DFT results

formula, space group, system, functional, remark, calculated smallest direct gap [eV]
monoclinic NaBiPb2O6, C2/m, -, ωB97X, -, 6.147
orthorhombic ordered CuAlSe1.75S0.25, Imm2, -, HSE06, -, 2.003
RbCuF6, R-3, -, HSE06, -, 2.785
triclinic C4H12I4N2, P-1, at a pressure of 8 GPa, HSE06, doubtful: the cell isn't fully relaxed, 2.454